Calculated properties

BaMgS2 [#62], (1 0 0) surface plane, 10.7 Å film by hybrid DFT (HSE06) => surface formation energy 0.57 J m-2
Ag2CdGeS4 [#82] by PET-OMat-S (machine-learned potential) => enthalpy of formation -0.36 eV per atom